c-BN, chromium atom occupying a boron lattice site (Cr_B), charge +1, spin 1, about Td symmetry, nucleus: B with 4 N at 1.54 to 1.57 Å, 2.62 Å from the atom with the most spin, mean of 12 alike
functional: r²SCAN on HSE06 geometries
remark: in a test radical the isotropic part was over 25% off the all-electron value
isotropic ¹¹B hyperfine coupling a: 8.25 MHz
axial ¹¹B hyperfine coupling b (A∥ = a + 2b): 1.59 MHz